Simulation summary

[PBEsol] Ca4YIn5 in P4/mmm, (110) surface, 10.7 Å film: surface energy per unit area = 0.77 J/m2
[r2SCAN+D3(BJ)-ATM+SOC] rhombohedral CaMgSbI in R-3m, atomically thin sheet, 2-layer: cleavage energy = 0.15 J/m2
[r2SCAN+SOC] tetragonal FePd3 in I4/mmm, (100) surface plane, film 3.8 angstroms in thickness: surface energy per unit area = 1.71 J/m2
[MACE-MPA-0 (machine-learned potential)] Ag4Al3 in Immm: V/N = 16.8 Å3/atom
[LDA] monoclinic SrPb2O2Cl2 in C2/m, atomically thin sheet, 2-layer: CBM effective mass = 0.55 m₀
[SOGGA] Mg2CdHgTe4 in P3m1 (remark: doubtful: it includes the strain energy of another functional's geometry): formation enthalpy = -0.47 eV/atom
[r2SCAN] Cd2HgZn2Se5 in R3m, (11-20) surface, 4.2 Å film: surface energy per unit area = 0.26 J/m2
[PBEsol] Al2Te2Se in I41md: V/N = 33.9 Å3/atom
[r2SCAN] Zr3Ti2Pt3 in P63/mcm, neutral Zr-on-Pt antisite, 32-atom cell: DOS within ~0.4 eV of EF = 0.902 states/eV per atom
[PBEsol] tetragonal MgAg2Cu in I-4m2: compression modulus = 101 GPa
[OFR2] W5Mo3 in P4/mmm, neutral Mo vacancy (site 2 of 2), 32-atom cell, Mo-rich (remark: doubtful: it includes the strain energy of another functional's geometry): formation energy = 3.71 eV
[PET-OMat-S (machine-learned potential)] Y2Sc2Sb3Te in Cmmm: V/N = 27.9 Å3/atom
[PBEsol] hexagonal Zr4SnC2Sb in P-6m2, neutral V_{Zr} defect (site 2 of 2), 32-site supercell, all Δμ = 0 relative to the elemental phases (remark: doubtful): formation energy = 4.84 eV
[AM05] NaLiO2 in Cm: calculated band gap = 1.31 eV
[r2SCAN] tetragonal NbRu3Co2Al4 in P4mm, (110) surface plane, film 4.2 angstroms in thickness: DOS within ~0.2 eV of EF = 0.702 states/eV per atom, spin polarisation in the vicinity of the Fermi level = -12.99 %, largest single-site spin moment (m_max) = 1.833 μB
[r2SCAN] cubic CaTa26C27 in Fm-3m: cell parameter a = 13.42 Å